nitrogen-on-oxygen substitutional defect in amorphous indium-gallium-zinc oxide (In:Ga:Zn molar ratio of 2:1:2), O position, pre-defect bond distances (Å): 1.88 (Zn), 2.07 (Ga), 2.16 (In), 2.34 (In); HISS (remark: a learned potential made the glass; not checked against measurements, and a related check on crystals missed; one site in one model); O-vacancy filling reaction energy vs. ½N2 (q_empty = 0, q_filled = -1, EF at CBM, favorable below zero): -0.35 eV; O-vacancy filling reaction energy vs. ½N2 (q_empty = +2, q_filled = -1, EF at CBM, favorable below zero): -0.02 eV
substitutional F on the O site in amorphous In-Ga-O (In:Ga = 3:1), site average; HISS (remark: a learned potential made the glass; not checked against measurements); O-vacancy filling reaction energy vs. ½F2 (q_empty = +2, q_filled = +1, EF at CBM, favorable below zero): -4.73 eV
Cl on O's site in amorphous InGaZnO4, at an O site originally bonded to Ga at 1.83 Å, Ga at 1.85 Å, Zn at 1.96 Å; HSE (remark: a learned potential made the glass; not checked against measurements; one site in one model); O-vacancy filling reaction energy vs. ½Cl2 (q_empty = 0, q_filled = +1, EF at CBM, favorable below zero): -1.92 eV; O-vacancy filling reaction energy vs. ½Cl2 (q_empty = +2, q_filled = +1, EF at CBM, favorable below zero): -1.98 eV
substitutional F on the O site in amorphous Ga-Zn-O (Ga:Zn = 1:1), O site originally coordinated by Ga (1.83 Å) and three Zn (1.97, 2.07 and 2.31 Å); HISS (remark: a learned potential made the glass; not checked against measurements; one site in one model); O-vacancy filling reaction energy vs. ½F2 (q_empty = 0, q_filled = +1, EF at CBM, favorable below zero): -4.15 eV; O-vacancy filling reaction energy vs. ½F2 (q_empty = +2, q_filled = +1, EF at CBM, favorable below zero): -6.78 eV